Task: estimate the r2SCAN meta-GGA result for Si incorporated on the La sublattice adjacent to Si incorporated on the La sublattice in hexagonal La2O3 (charge 0, C1 but nearly Cs symmetry, local vibrational mode: the 3rd highest of 6) (remark: its lab check passed, but had no case like this).
Answer: isotopic shift of the harmonic frequency on replacing both ²⁸Si atoms of the defect with ³⁰Si -12.7 1/cm

Task: estimate the r2SCAN meta-GGA result for C incorporated on the S sublattice adjacent to Re incorporated on the Mo sublattice in 2H-MoS2 (2H polytype, at the measured lattice, charge 0, Cs symmetry, local vibrational mode: the highest of 3).
Answer: harmonic vibrational frequency shift on substituting ¹³C for the defect's ¹²C -22.0 1/cm

Task: estimate the r2SCAN meta-GGA result for Al incorporated on the Ge sublattice adjacent to P incorporated on the Ge sublattice in alpha-quartz GeO2 (charge 0, C1 symmetry, local vibrational mode: the 8th highest of 12, in a phonon gap) (remark: its lab check passed, but had no case like this).
Answer: ¹⁶O → ¹⁸O isotope shift of the harmonic frequency for an O atom 1.55 Å from the defect P atom -7.3 1/cm

Q: What does r2SCAN meta-GGA give for Cu incorporated on the Ga sublattice adjacent to interstitial Li in GaAs (charge -1, C3v symmetry, local vibrational mode: the highest of 2, mainly a stretch of Cu-Li)?
A: The isotope shift Δω of the harmonic mode frequency for the ⁶Li defect relative to the ⁷Li defect is 26.7 1/cm.